DFT results

r²SCAN+U predicts that CuNiO2 in C2/m has an average volume per atom of 9.6 Å³/atom.

DFT (r2SCAN) gives Au8(AsO4)7(PO4) in C2 an average volume per atom of 15.2 Å³/atom.